LuAlWO6 (P312, trigonal) was studied in HSE06, where its theoretical band gap equals 4.5 eV.

PdAlSn (F-43m, cubic) was studied in PBEsol, where its volume equals 19 Å³ per atom.

PdPbF6 (R-3, rhombohedral) was studied in PET-MAD-S 1.6+D3(BJ) (machine-learned potential), where its volume equals 15 Å³ per atom.

Within PBEsol, Ru3Ni (P-6m2, hexagonal) is found to have a resistivity at 300 K of 10 μΩ cm.